With r2SCAN, we obtain for Sc2Co3Ga [R-3m, rhombohedral] an enthalpy of formation of -0.30 eV/atom. Calculations on KNa2P [Fm-3m, cubic] with PBEsol yield a conduction-band effective mass of 0.12 m_e.